First-principles data

Within MACE-MPA-0 (machine-learned potential), LaInSTe (R3m) is found to have an enthalpy of formation of -1.3 eV/atom. Within SevenNet-0 (machine-learned potential), BaSrZrNbO6 (P4mm) is found to have an elastic stiffness constant C44 of 55.41 GPa. Within r2SCAN meta-GGA, FePt2Ni (P4/mmm) (remark: not the ground state) is found to have a net magnetic moment μ of 1.3 μ_B/atom. Within DFT (PBE), MnPdGe4 (I4/mcm) is found to have a net magnetic moment μ of 0.0 μ_B/atom. Within DFT (PBE), hexagonal close-packed thulium is found to have a density of states N(E) averaged over approximately EF ± 0.2 eV of 11.10 states/eV per atom, an average Fermi velocity of 0.343 10⁵ m/s, a spin polarization P close to the Fermi level of -91.19 % and a highest spin magnetic moment among all atomic sites of 1.211 μB. In the lab, it shows an ordered moment of 7 μB (hexagonal, for Tm, neutron diffraction). Within PET-MAD-S 1.6 (machine-learned potential), K4LiInF8 (C2/m) (remark: without LO-TO splitting) is found to have a highest phonon wavenumber at q = 0 (without LO–TO splitting) of 579 cm-1. Mo2Al (I4/mmm) (fixed Cr2Al cell) was studied in r2SCAN meta-GGA, where its average nearest-neighbour interatomic distance equals 2.498 angstrom and its mean bond length between the Mo site and its 4 nearest neighbours equals 2.478 angstrom. hexagonal silver(I) oxide (ε = +2% along [11-20], all other strain components zero) was studied in DFT (PBEsol), where its density of states at the Fermi energy equals 0.690 states/eV per atom, its average Fermi velocity equals 3.556 10⁵ m/s, its energy difference ΔE with respect to the unstrained lattice equals 2.354 meV/atom and its uniaxial stress (tension positive) equals 2.631 GPa.